Simulation summary

Task: estimate the PET-MAD corrected by r2SCAN result for trigonal Ga₄Pt₅Y₂ (#164) (temperature: 1200).
Answer: maximum minus minimum axial CTE (300–1200 K, MD with a DFT-corrected MLIP) 6.3 ppm/K